{"formula": "Y3Au5", "sg": "P-62m", "case": "(10-10) surface, 12.6 Å film", "xc": "DFT (r2SCAN)", "surface energy [J/m2]": 1.28}
{"formula": "pseudolyonsite (copper(II) orthovanadate)", "case": "Se_O (site 2 of 4), 1/16 substitution", "xc": "DFT (r2SCAN)", "remark": "not the ground state", "cell parameter a [Å]": 6.272, "b [Å]": 8.011, "c-axis length [Å]": 6.947, "mean dopant-site bond length (CN = 3) [Å]": 2.348, "atomic volume change ΔΩ/Ω_0 [%]": 10.93}
{"formula": "ZrSn3S6Se2", "sg": "P3m1", "case": "P substituting for S (site 4 of 6), 1 in 18", "xc": "r²SCAN+rVV10", "calculated max. energy gap near E_F [eV]": 0.334, "calculated HOMO-LUMO gap [eV]": 0.334}
{"formula": "NbSi3C4", "sg": "Pm", "case": "N_C (site 1 of 8), 1/16 substitution", "xc": "DFT (LDA)", "remark": "doubtful: it includes the strain energy of another functional's geometry", "substitution energy E_sub [eV]": -2.71}
{"formula": "Mg11SbZn6S18", "sg": "P1", "xc": "DFT (r2SCAN)", "calculated max. energy gap near E_F [eV]": 0.819, "calculated HOMO-LUMO gap [eV]": 0.819}
{"formula": "RhPCl2", "sg": "P3m1", "xc": "vdW-DF2", "remark": "doubtful", "hole eff. mass (directional harmonic avg.) [m_e]": 1.453}
{"formula": "La4CSe3", "sg": "P2/c", "case": "(010)-oriented surface, slab thickness = 8.4 Å", "xc": "DFT-PBEsol", "electron work function [eV]": 2.83}
{"formula": "AuCu2Zn", "sg": "Pmmm", "case": "(110)-oriented surface, slab thickness = 13.1 Å", "xc": "hybrid DFT (HSE06)", "remark": "doubtful: it includes the strain energy of another functional's geometry", "surface energy [J/m2]": 0.99}
{"formula": "Rb4AuBr3", "sg": "Cmmm", "case": "V_Au×, 32-atom simulation cell", "xc": "hybrid DFT (HSE06)", "calculated max. energy gap near E_F [eV]": 3.027, "calculated HOMO-LUMO gap [eV]": 0.589, "cell spin magnetic moment [μB]": 1, "max. atomic spin moment m_s [μB]": 0.021}
{"formula": "CaMg4Pd2", "sg": "P42/mnm", "xc": "DFT (LDA)", "DOS within ~0.4 eV of E_F [states/eV per atom]": 0.432}
{"formula": "GaAlTe3", "sg": "Cc", "xc": "PET-OMat-S (machine-learned potential)", "frequency of the lowest Γ-point optical mode (negative values denote imaginary frequencies) [1/cm]": 36.18}
{"formula": "Ti5WRu4", "sg": "P4/mmm", "case": "neutral Ti vacancy (site 1 of 3), 40-atom cell", "xc": "DFT (r2SCAN)", "mean outward relaxation of the nearest neighbours around the defect [Å]": 0.007, "maximum host-atom displacement [Å]": 0.124}
{"formula": "CaPd4In2", "case": "(100)-cut slab, ≈8-Å-thick layer, indices in the ordered crystal's lattice basis", "xc": "DFT-PBEsol", "calculated band gap [eV]": 0.00}
{"formula": "Cu2SiSe4", "sg": "I-42m", "case": "(101)-oriented surface, slab thickness = 18.9 Å", "xc": "hybrid DFT (HSE06)", "calculated band gap [eV]": 0.00}
{"formula": "Mn2Fe3Ga3", "sg": "Pmmm", "case": "C_i×, 32-atom simulation cell", "xc": "r²SCAN+rVV10", "DOS within ~0.4 eV of E_F [states/eV per atom]": 0.553, "spin polarisation in the vicinity of the Fermi level [%]": -24.62, "max. atomic spin moment m_s [μB]": 3.150}
{"formula": "1T-titanium ditelluride", "sg": "P-3m1", "case": "Ga_Ti, 1/9 substitution", "xc": "DFT (r2SCAN)", "DOS within ~0.4 eV of E_F [states/eV per atom]": 0.452}
{"formula": "MgY2Ni", "sg": "P4/mmm", "xc": "hybrid DFT (HSE06)", "DOS within ~0.4 eV of E_F [states/eV per atom]": 0.570}
{"formula": "ullmannite-type IrBiTe", "case": "V_Te×, 48-atom cell, μ_i = μ_i(pure element)", "xc": "DFT (r2SCAN)", "formation energy [eV]": 3.82}
{"formula": "Ta4NbMo2", "sg": "Cmmm", "xc": "DFT-PBEsol", "volume per atom [Å^3/atom]": 17.4}
{"formula": "CsH4AlO2F4", "sg": "C2/c", "case": "neutral F vacancy (site 1 of 2), 24-atom cell", "xc": "hybrid DFT (HSE06)", "remark": "doubtful: a label or description may not fit the structure that was computed", "calculated max. energy gap near E_F [eV]": 5.962, "calculated HOMO-LUMO gap [eV]": 1.143}
{"formula": "ThNAt", "sg": "P4/nmm", "case": "isolated sheet, 1-layer", "xc": "r²SCAN+rVV10", "ionisation energy [eV]": 5.89}
{"formula": "MgCuAgI4", "sg": "I-4", "xc": "DFT-PBEsol", "total (electronic + ionic) dielectric constant": 6.3}
{"formula": "Ga3P2As", "sg": "P3m1", "case": "neutral As-on-Ga antisite (site 4 of 6), 48-atom cell, from the pure elements", "xc": "MACE-MPA-0+D3(BJ) (machine-learned potential)", "formation energy [eV]": 1.75}
{"formula": "TiSi2C3", "sg": "Imm2", "case": "(100)-oriented surface, slab thickness = 9.4 Å", "xc": "hybrid DFT (HSE06)", "ionisation energy [eV]": 5.15}
{"formula": "YNbSi", "sg": "P4/nmm", "case": "(100) surface, 5.9 Å film", "xc": "hybrid DFT (HSE06)", "calculated band gap [eV]": 0.00}
{"formula": "Pd5Sn", "case": "(110)-cut slab, thickness ≈ 9 Å, indexed as {111} in the underlying cubic cell, Pt substituted for the outermost Pd", "xc": "hybrid DFT (HSE06)", "DOS within ~0.2 eV of E_F [states/eV per atom]": 0.479}
{"formula": "Ca4Mg3H14", "sg": "P31m", "case": "neutral Mg-on-Ca antisite (site 2 of 2), 63-atom cell, from the pure elements", "xc": "DFT (r2SCAN)", "formation energy [eV]": 1.79}
{"formula": "LaNiN", "sg": "P42/mmc", "case": "Pd_Ni, dopant: Pd, 25%", "xc": "MS0", "DOS within ~0.4 eV of E_F [states/eV per atom]": 0.336}
{"formula": "CdZn2S3", "sg": "Cm", "case": "Ag_Cd (site 2 of 2), 1/6 substitution", "xc": "DFT-PBEsol", "remark": "doubtful", "cell spin magnetic moment [μB]": 0.082, "max. atomic spin moment m_s [μB]": 0.015}
{"formula": "DyAl3", "sg": "Pm-3m", "case": "(111) surface, 7.3 Å film", "xc": "DFT (r2SCAN)", "surface energy [J/m2]": 1.33}
{"formula": "Cs2IrOCl5", "sg": "Cmcm", "case": "(001)-oriented surface, slab thickness = 8.6 Å", "xc": "DFT-PBEsol", "ionisation energy [eV]": 6.10}
{"formula": "Ag2HgGeS3Te", "sg": "Cm", "case": "(010)-oriented surface, slab thickness = 4.0 Å", "xc": "hybrid DFT (HSE06)", "mean nearest-neighbor separation [Å]": 2.302, "separation of the film's two opposite outermost atomic planes [Å]": 3.893, "closest atom–atom distance [Å]": 2.121}